Compound & Method & Interfacial work of separation [J/m2] & Shortest nearest-neighbor distance across the interface [Å] & Interface dipole barrier [eV] \\
\hline
lithium chloride (100)/CaPtO3(110) interface & r2SCAN+rVV10 & 0.904 & 1.90 & 0.706 \\